Computed values

We ran PET-OMat-S (machine-learned potential) on Li4Cd5 [I4/mmm, #139] and found that its C44 is 24.29 GPa, its Voigt-Reuss-Hill Poisson ratio ν_VRH is 0.350, its vL (polycrystal) is 2.908 km s⁻¹, its transverse sound velocity vt of the polycrystalline aggregate is 1.398 km s⁻¹ and its elastic Debye temperature θD is 172.7 K. We ran optPBE-vdW on PuCo2 [Fd-3m] (remark: doubtful) and found that its lowest ω_opt(Γ) (< 0 if imaginary) is 69.40 cm-1. When Pd2Se3 [R-3m] (at 3 GPa) is calculated with mBEEF, the electronic density of states near the Fermi level (within about 0.2 eV) is 0.507 states/eV per atom. When Ni5Ba6O15 [R32, #155] is calculated with HSEsol, the calculated energy gap is 2.4 eV. When Au2ZnO4 [Fd-3m] is calculated with r²SCAN (remark: doubtful), the avg. NN distance at the Au site (6 neighbors) is 2.208 Å. When GeCl3 [R-3, #148] (at 1 GPa) is calculated with evGW0@r2SCAN, the calculated energy gap is 6.9 eV. When ordered Si0.25Ge0.75 [P3m1, #156] (-1.5% biaxial strain in the (0001) plane) is calculated with Tersoff (force field), the total energy per atom referenced to zero strain is 6.090 meV/atom and the mean in-plane stress σ∥ (positive = tensile) is -3.032 GPa. When AuCo3Ca2 [R-3m, #166] is calculated with GGA-PBEsol, the mean atomic volume is 16 A^3/atom. We ran GGA-PBEsol on Ni2Co5Ge4 [P3m1, #156] and found that its mean atomic volume is 12 A^3/atom. When Al4RuRh2 [R3m, #160] (+2% biaxial strain in the (0001) plane, other dimensions held) is calculated with HISS, the calculated energy gap is 0.0 eV. When C36H30Se6 [P-1] is calculated with r2SCAN+D3(BJ), the formation energy per atom is 0.0 eV per atom. When CeK3P2S8 [P21/c, #14] is calculated with MACE-MPA-0 (machine-learned potential), the formation energy per atom is -1.1 eV per atom. We ran GGA-PBEsol on Cs2AgAuSe2 [P-6m2] and found that its shear modulus (VRH average) is 15.92 GPa, its modulus of elasticity (Hill average) is 41.36 GPa, its C11 is 74.73 GPa, its C12 is 44.19 GPa, its C13 is 13.78 GPa and its C33 is 42.19 GPa. We ran DFT-LDA on TaMoIrRh [Pmmm] (on the lattice of WMoIrRh) (remark: doubtful) and found that its average Fermi velocity is 5.907 10⁵ m/s. We ran PET-OMAD-S (machine-learned potential) on LaAgZn2Si [Imm2] (remark: without LO-TO splitting) and found that its highest-frequency Γ mode without LO–TO splitting is 311 cm-1. When LaYFe2CSi2 [Cm] (-1.2% uniaxial strain along [010]) is calculated with GGA-PBEsol, the mean atomic volume is 16 A^3/atom.